Computed values

TiTa₂Mo₄ (C2/m)
functional: PET-OMAD-S (machine-learned potential)
formation energy: -0.09 eV/atom

Ag₃TeO₃F₃ (R3)
functional: SevenNet-0 (machine-learned potential)
remark: doubtful: it relaxed to a cell whose proportions differ from the given one's by over 8%
formation energy: -0.97 eV/atom

RbNa₂AgO₂ (I4/mmm)
functional: HSE
remark: doubtful: it includes the strain energy of another functional's geometry
formation energy: -0.95 eV/atom

Y₃Sc₂In₂N₇ (I4/mmm)
functional: PET-OMat-S+D3(BJ) (machine-learned potential)
formation energy: -1.35 eV/atom

Cr₂N (I4₁/amd)
functional: r²SCAN
formation energy: -0.18 eV/atom
measured: Cr2N (P-31m): formation enthalpy = -25.2 kcal/mol (298 K)

ZrScB₄ (P6/mmm)
functional: RPA@r2SCAN
formation energy: -0.97 eV/atom

CoNiPt₂ (Pmm2)
functional: PET-OMat-S (machine-learned potential)
formation energy: -0.10 eV/atom

CuIn₃ (P6₃/mmc)
functional: LDA
remark: doubtful: it includes the strain energy of another functional's geometry
formation energy: 0.18 eV/atom

Ca₃Fe₂O₄Cl₂ (I4/mmm)
functional: GGA-PBEsol
formation energy: -2.17 eV/atom

Au₅InF₈ (R-3m)
functional: SCAN
remark: doubtful: it includes the strain energy of another functional's geometry
formation energy: -0.91 eV/atom

SnPbGe₂ (Cc)
functional: BEEF-vdW
remark: doubtful: it includes the strain energy of another functional's geometry
formation energy: 0.20 eV/atom

Na₂HgSnSe₄ (I-42m)
functional: LDA
formation energy: -0.61 eV/atom

YInOSe₂ (P4/nmm)
functional: GGA-PBEsol
formation energy: -1.82 eV/atom

Y₂Cr₃Al (R-3m)
functional: GGA-PBEsol
formation energy: 0.18 eV/atom

YSc₂As₃ (I4/mmm)
functional: LDA
remark: doubtful: it includes the strain energy of another functional's geometry
formation energy: -1.45 eV/atom

SnPb5S6 (P2/m)
functional: r²SCAN
formation energy: -0.63 eV/atom

CaSc₂SiO₆ (Cc)
functional: HSE
formation energy: -3.35 eV/atom

Fe4CoSi2 (R-3m)
functional: MACE-MPA-0 (machine-learned potential)
formation energy: -0.30 eV/atom

ZnGa2HfO6 (P-6m2)
functional: r2SCAN+D3(BJ)
formation energy: -2.13 eV/atom

PdCu₂Te₆ (P-31m)
functional: GGA-PBEsol
formation energy: -0.15 eV/atom

Pb₂SnSiP₄ (I-4)
functional: r²SCAN
formation energy: 0.02 eV/atom

Y₂Pt₄PbGa (P-31m)
functional: GGA-PBEsol
formation energy: -0.91 eV/atom

CoNi₂PdGe₄ (Pm)
functional: PET-OMat-S (machine-learned potential)
formation energy: -0.30 eV/atom

La3Au2 (R-3c)
functional: PET-OMAD-S (machine-learned potential)
formation energy: -0.66 eV/atom